| Crystal | Case | Method | Remark | Mo 3d5/2 core-level binding energy relative to E_F (calibrated against one experimental peak) [eV] | ΔBE(Mo 3d5/2) vs. the substrate peak [eV] | ΔBE_initial(Mo 3d5/2) vs. substrate peak [eV] | Final-state contribution to the Mo 3d5/2 core-level shift relative to the substrate peak [eV] |
|---|---|---|---|---|---|---|---|
| bare Mo(110) | surface Mo atom (bonded to 10 Mo, and to Al of the adsorbate; 0.1 Å below the adsorbate-free surface's top heavy atom) beside intact adsorbed AlMeCl2, coverage 0.89 per nm² | r2SCAN ΔSCF on r2SCAN+rVV10 geometries | its lab check passed, but had no case like this; at best metastable, as a reacted form is lower | 227.44 | -0.46 | -0.41 | -0.05 |